According to r²SCAN ΔSCF on r²SCAN+rVV10 geometries, an F atom (bonded to Si of the surface) of reacted HF (split into F (on Si) and H (on Si)) on bare Si(100) in the p(2×2) buckled-dimer reconstruction (surface coverage 0.85 nm⁻²) (remark: other products may be lower) has a core-level F 1s binding energy (from the vacuum level of the adsorbate-free surface, calibrated to one measured line) of 690.64 eV.

At the r²SCAN level, CoSi₂ in Fm-3m, #225 (CaF2-type, [111] compression, all other stresses relaxed to zero) shows a distance between the Si-Si neighbours that the load stretches most (at 0% compressive strain) of 2.656 Å, a distance between the Si-Si neighbours that the load stretches most (at 0.8% compressive strain) of 2.664 Å, a distance between the Si-Si neighbours that the load stretches most (at 2% compressive strain) of 2.676 Å, a distance between the Si-Si neighbours that the load stretches most (at 4% compressive strain) of 2.696 Å and a distance between the Si-Si neighbours that the load stretches most (at 6% compressive strain) of 2.716 Å.

At the HSE06 + transition-state theory with a kT/h prefactor level, normal O site near the interface of an amorphous HfO₂ film on amorphous InGaZnO₄ (4.1 Å into the amorphous InGaZnO4 from interface 2, total charge +1, reaction: O-H → H on another O, sought towards the channel's middle) (remark: one path at one site in one model; not checked against measurements) shows a log10 of the zero-point-corrected forward rate per second (at 125 °C) of 5.1 and a log10 of the zero-point-corrected forward rate per second (at 400 °C) of 8.5.

At the r²SCAN+rVV10 level, the reaction In(CH3)3(g) → In(CH3)2* + CH3* (dissociative adsorption; In(CH3)2 goes to the As atom and CH3 to the Ga atom) at two top atoms that surface each other across a trough (bare Ga and bare As) on clean (110)-oriented GaAs surface (1.35 nm² surface cell) shows a zero-point correction to the reaction energy (from the separated reactants to the product) of 0.03 eV.